Simulation summary

According to r2SCAN meta-GGA, a free-standing 1.83 nm thick (110) film of Al (Fm-3m) (13 atomic layers thick, [001] transport direction, T = 300 K) (remark: not checked against measurements) has a ballistic Landauer conductance per unit width at μ − E_F = -0.2 eV of 26.5 G₀/nm, a ballistic Landauer conductance per unit width at μ − E_F = -0.1 eV of 27.6 G₀/nm, a ballistic Landauer conductance per unit width at μ − E_F = +0.1 eV of 29.5 G₀/nm and a ballistic Landauer conductance per unit width at μ − E_F = +0.2 eV of 29.6 G₀/nm.
At the PBEsol on rescaled r2SCAN geometries level, a free-standing 3.1 nm thick (100) film of CoSi2 (Fm-3m) (23 atomic layers thick, Si-terminated top and bottom, current in the [001] direction at 300 K) (remark: not checked against measurements) shows a ballistic Landauer conductance per unit width at μ − E_F = -0.2 eV of 34.9 G₀/nm, a ballistic Landauer conductance per unit width at μ − E_F = -0.1 eV of 32.7 G₀/nm, a ballistic Landauer conductance per unit width at μ − E_F = +0.1 eV of 30.0 G₀/nm and a ballistic Landauer conductance per unit width at μ − E_F = +0.2 eV of 26.9 G₀/nm.